r2SCAN gives an In atom (with a share of the trapped electrons; neighbours O at 2.14, 2.22 and 2.27 Å; nearest metal Zn at 2.80 Å; 3.99 Å from the defect) at interstitial H (charge -1; as a hydroxyl; nearest metals Ga at 2.3 Å, Zn at 2.6 Å, Ga at 2.7 Å, Ga at 3.0 Å and In at 3.6 Å) in a-InGaZnO<sub>4</sub> (low density, 5.24 g/cc) (remark: such values missed their lab check, which had only other elements; a learned potential made the glass; metals trap two of the electrons, and in HSE06 such forms are almost never as stable as charge +1) a ¹¹⁵In NMR quadrupolar coupling parameter C_Q of 402 MHz and a η (EFG) of 0.66.